First-principles data

At the GGA-PBE level, TiMoCo6 (space group P4/mmm) shows a volume of 11.4 Å³/atom.
According to GGA-PBEsol, orthorhombic TiZr2HfN4 (space group Pmm2) (+2% axial strain along [100] at fixed cross-section) has a density of states within about 0.2 eV of the Fermi level of 0.287 states/eV per atom.